Calculations on MoLaN3 in R3c with r²SCAN+rVV10 yield a density of 7.08 g/cm³, an energy above competing phases of -24 meV/atom and a cohesive energy of 6.09 eV/atom.
With DFT-r2SCAN, we obtain for AlB3O6 in C2 a density of 2.43 g/cm³, an energy above competing phases of 59 meV/atom and a cohesive energy of 6.62 eV/atom.
Calculations on MnTiO4 in P-421m with r²SCAN+U yield a density of 4.68 g/cm³ and an energy above competing phases of 22 meV/atom.
With r²SCAN+U, we obtain for GaMn3Li2O8 in C2/m a density of 4.47 g/cm³.
With DFT-PBE, we obtain for CrSO4·H2O in C2/c a density of 2.70 g/cm³ and a cohesive energy of 4.28 eV/atom.
Calculations on CaLiAs in Pnma with DFT-r2SCAN yield a density of 3.30 g/cm³ and a cohesive energy of 3.41 eV/atom.
Calculations on K5As2 in R-3m with r²SCAN+rVV10 yield a density of 2.35 g/cm³, an energy above competing phases of 10 meV/atom and a cohesive energy of 2.01 eV/atom.
Calculations on AgLiB2O4 in P21 with r²SCAN+rVV10 yield a density of 3.71 g/cm³, an energy above competing phases of 92 meV/atom and a cohesive energy of 5.66 eV/atom.